Simulation summary

Within vdW-DF, Ta₂SiC [R3̄m] (on the lattice of Ta2GaC) is found to have a density of states N(E) averaged over approximately E_F ± 0.2 eV of 0.666 states/eV per atom and an avg. Fermi velocity v_F of 5.013 10⁵ m/s.